Calculated properties

1. Si-for-C substitution in the near-interface region of SiO2 on polar-oriented 4H-SiC, 5.8 Å into the 4H-SiC from interface 2, the C face, (000-1), of 4H-SiC against SiO2, at a site bonded to 4 Si: TASK (remark: one site in one model; one charge is only metastable; the same calculation in HSE06 missed its lab check) transition level above valence band of 4H-SiC (+2/+1) -0.36 eV